Calculated properties

crystal, space group, functional, result
GaSb2O6, P42/mnm, r²SCAN, Sb 5p PDOS per atom integrated over occupied states 1.1; barycentre of the filled part of the Sb 5p band referenced to the Fermi energy -8.02 eV; O 2p PDOS per atom integrated over occupied states 4.8; barycentre of the filled part of the O 2p band referenced to the Fermi energy -6.09 eV
In6SnBi, P4/mmm, r²SCAN, Sn 5p PDOS per atom integrated over occupied states 2.3; barycentre of the filled part of the Sn 5p band referenced to the Fermi energy -2.92 eV; Bi 6s PDOS per atom integrated over occupied states 1.8; barycentre of the filled part of the Bi 6s band referenced to the Fermi energy -10.69 eV; Bi 6p PDOS per atom integrated over occupied states 3.0; barycentre of the filled part of the Bi 6p band referenced to the Fermi energy -2.86 eV
Zr10Ga6N, P-31m, r²SCAN, N 2p PDOS per atom integrated over occupied states 4.1; barycentre of the filled part of the N 2p band referenced to the Fermi energy -4.53 eV
Ti5WIr4, P4/mmm, r²SCAN, Ti 3d PDOS per atom integrated over occupied states 2.8; barycentre of the filled part of the Ti 3d band referenced to the Fermi energy -2.87 eV; W 5d PDOS per atom integrated over occupied states 5.2; barycentre of the filled part of the W 5d band referenced to the Fermi energy -2.02 eV; Ir 5d PDOS per atom integrated over occupied states 8.0; barycentre of the filled part of the Ir 5d band referenced to the Fermi energy -3.89 eV